Simulation summary

With r2SCAN, we obtain for an O atom (bonded to 1 In, 1 Ga and 2 Zn; 3.92 Å from the defect) at an O vacancy (charge +2; the missing O was bonded to 1 Ga and 2 Zn; nearest metals Zn at 2.0 Å, Ga at 2.1 Å, Zn at 2.3 Å, In at 3.5 Å and Ga at 3.6 Å) in amorphous In-Ga-Zn oxide (In:Ga:Zn = 4:2:3) (remark: such values missed their lab check; a learned potential made the glass) a NQCC C_Q for ¹⁷O of -2.63 MHz and an EFG tensor asymmetry of 0.28. Calculations on Mg/Nb co-substituted wurtzite GaN with cation-site fractions of 4.17% Mg and 2.08% Nb (stress-free, one quasi-random Ga45Mg2NbN48 cell) with HSE06 (remark: not checked against measurements) yield a cell length a of 3.198 angstrom and a lattice parameter c of 5.186 angstrom.